DFT results

ωB97X-D3(BJ) predicts that the gas-phase abstraction Pt(MeCp)(CH3)3 + O → Pt(MeCp)(CH2)(CH3)2 + OH has a Hirshfeld charge on the Pt in the first product of 0.49 e, a O-H distance (new bond in the second product) of 0.98 Å, a O-H Mayer bond order (new bond in the second product) of 0.99 and a Hirshfeld charge on the O in the second product of -0.17 e.
r2SCAN+rVV10//rev-vdW-DF2 predicts that the step NH₃* → NH₂* + H* on COD-precovered Ru(0001) (1.3 COD/nm²) (1.59 nm² cell, cod: 1,5-cyclooctadiene) (remark: the same calculation in rev-vdW-DF2 missed its lab check on clean surfaces' barriers) has an activation barrier from the adsorbed reactant of 1.29 eV and a reverse activation barrier from the separately adsorbed products of 1.59 eV.
PBEsol on HSE06 geometries gives a Mg–La defect pair (Mg(Hf)–La(Hf)) in HfO₂ (Pca2₁) (charge 0, spin 1/2, about C1 symmetry, nucleus: Hf with 7 O at 2.02 to 2.25 Å, 4.59 Å from the atom with the most spin) (remark: the electron may be partly the host's own) a net spin on the atom (in its Voronoi cell) of 0.002 electrons.
HSE06 hybrid DFT predicts that Sc on Al's site next to Sc on Al's site in wurtzite AlN (P63mc) (in its lowest form at each charge) (remark: not checked against measurements) has a change in formation energy at a hydrostatic volume change of -1.5% (charge 0) of 278 meV, a change in formation energy at a hydrostatic volume change of +1.5% (charge 0) of -271 meV, a change in formation energy at -2% biaxial strain in the (001) plane (charge 0) of 722 meV, a change in formation energy at +2% biaxial strain in the (001) plane (charge 0) of -751 meV, a change in formation energy at -1% strain under uniaxial stress along [100] in the most favourable orientation (charge 0) of 126 meV and a change in formation energy at +1% strain under uniaxial stress along [100] in the most favourable orientation (charge 0) of -138 meV.
TASK on r2SCAN+rVV10 geometries gives a shorted parallel-plate capacitor made of (0001)-oriented WZ AlN and (111)-oriented, titanium-terminated TiN electrodes (8 cation planes thick, rock-salt TiN strained to fit the film, abrupt single-domain model, with 2/3 N added for each outermost cation at its top interface, polarized away from the top interface) (remark: the same calculation in HSE06 missed its lab check; an electrode reconstructed) an electron barrier (interface that the polarization points away from) of 3.93 eV, an electron barrier (interface that the polarization points toward) of 3.33 eV, a hole barrier (interface that the polarization points away from) of 2.06 eV and a hole barrier (interface that the polarization points toward) of 2.66 eV.
HISS + transition-state theory with a kT/h prefactor predicts that a-Y₂O₃/a-SiO₂ interface with a nearby oxygen vacancy (1.3 Å into the amorphous Y2O3 from interface 1, total charge 0, reaction: among the atoms of the O vacancy + H2, a step that breaks Y-O, Y-H, Y-O and Y-H and forms Y-H, Y-O, Y-H and Y-H) (remark: one path at one site in one model; a more direct path may be much lower; an end point may not be fully relaxed; more than one step, with one saddle converged; not checked against measurements) has a log10 of the zero-point-corrected forward rate per second (at 125 °C) of -6.4 and a log10 of the zero-point-corrected forward rate per second (at 400 °C) of 1.7.
HSE06 ΔSCF on r2SCAN geometries gives a Ta–Sr defect pair (Ta(Hf)–Sr(Hf)) in ordered Hf₀.₅Zr₀.₅O₂ (Pc) (polar orthorhombic phase, Hf and Zr in alternate (001) planes, charge -1, atom: Ta with 7 O at 1.86 to 2.25 Å, part of the defect) (remark: such values missed their lab check, which had only other elements; the frozen core may make Ta's shifts 10 to 20% too large) a core-level Ta 4f binding-energy shift (relative to Ta on Hf's site at charge +1) of -0.46 eV.
r2SCAN meta-GGA predicts that an In atom (bonded to 4 O and 1 H; to 4 O without the defect; 1.95 Å from the defect) at an O vacancy holding one H (charge -1; as H on metal; the missing O was bonded to 3 In; nearest metals In at 1.7 Å, In at 1.9 Å, In at 2.2 Å, In at 3.3 Å and In at 3.7 Å) in amorphous indium-zinc oxide (2:1 In:Zn) (remark: such values missed their lab check, which had only other elements; a learned potential made the glass; it may ionize in a larger cell; metals trap two of the electrons, and in HSE06 such forms are almost never as stable as charge +1) has a quadrupole coupling C_Q of ¹¹⁵In of -248 MHz and a field-gradient asymmetry η of 0.13.
DD-PBE0 on r2SCAN+rVV10 geometries predicts that perovskite (SrZrO₃)_8 containing 1 substitutional Zn at Sr positions (zero-stress equilibrium, Pm structure) (remark: not checked against measurements) has a computed band gap of 5.77 eV.
HSE06 hybrid DFT gives a vacancy–Ge defect pair (V(O)–Ge(Y)) in cubic Y₂O₃ (lowest formation energy configuration for each q) (remark: not checked against measurements) a lowest principal value of the elastic dipole (positive if it expands the crystal) (charge -1, Fermi level at the valence band top) of -2.1 eV, a middle principal value of the elastic dipole (positive if it expands the crystal) (charge -1, Fermi level at the valence band top) of -0.1 eV and a highest principal value of the elastic dipole (positive if it expands the crystal) (charge -1, Fermi level at the valence band top) of 9.5 eV.
HISS predicts that substitutional P on the Si site (P(Si)) in ZrSiO₄ (I4₁/amd) (M_tot = 1 μ_B at q = -2, M_tot = 0 μ_B at q = -3, metastable state at q = -2) (remark: it has rearranged away from the named sites; one charge is never the lowest (negative U); this method missed its lab check) has a transition level above valence band (-2/-3) of 5.72 eV and a transition level below conduction band (-2/-3) of 1.70 eV.
optB88-vdW//rev-vdW-DF2 predicts that the bond-breaking step CH₃CH₂I* → C₂H₅* + I* on fluorine-precovered rhodium (111), 9.9 F nm⁻² (slab area 1.01 × 10⁻¹⁴ cm² per cell) (remark: the same calculation in rev-vdW-DF2 missed its lab check on clean surfaces' barriers; any barrier to entering the layer is left out) has an energy of the transition state relative to the gas-phase reactant of -1.32 eV.
r2SCAN on HSE06 geometries gives Ca on Sn's site in rutile SnO2 (P42/mnm) (charge 0, spin 1, about C2v symmetry, nucleus: Sn with 6 O at 1.99 to 2.08 Å, 4.78 Å from the atom with the most spin, mean of 2 alike) a net spin on the atom (in its Voronoi cell) of -0.001 electrons.
r2SCAN meta-GGA predicts that Au at an Pd site in a-Pd₈₀Si₂₀ (site average) (remark: not checked against measurements; a learned potential made the glass) has a substitution energy (against bulk Au and bulk Pd) of 0.42 eV.
HSE06 on r2SCAN geometries gives AlSb (F-43m) with Zn on 6.25% of the Al sites (1.1×10²¹ cm⁻³) (periodic array of neutral dopants, at the undoped r2SCAN+rVV10 lattice, no spin-orbit coupling) (remark: not checked against measurements) an energy of the conduction valley at L relative to the band edge (undoped host) of 0.191 eV, a change on doping in the energy of the conduction valley at L relative to the band edge of -0.007 eV, an energy of the conduction valley at Γ relative to the band edge (undoped host) of 0.524 eV and a change on doping in the energy of the conduction valley at Γ relative to the band edge of -0.017 eV.
PBE0-D3(BJ) on r2SCAN+rVV10 geometries gives the reaction Nb-O + NH3 → Nb-NH2 + H-O of one molecule with one Nb-O bond in amorphous Nb2O5 (at one 1.86 Å bond picked for a low product, with the attacked Nb bonded to 5 O, and the leaving O to 2 Nb at an angle of 110° to the bond) (remark: barely checked against measurements; a learned potential made the glass; other bonds change too; probably about 0.2 eV too low, to judge by coupled cluster on molecules; the search is unsure in glasses with a metal; the attacked bond doesn't fully break; counted from a lower form of the glass) a transition-state energy (relative to the free gas and the empty glass) of 0.20 eV.